First-principles data

DFT (PBEsol) gives the (001) NiCoSi₂ surface (P2₁) (t_film = 4.4 Å) a surface formation energy of 1.60 J/m2.
hybrid DFT (HSE06) predicts that the (110) Au₂Cs₃Br surface (P4/mmm) (t_film = 11.9 Å) has a surface formation energy of 0.13 J/m2.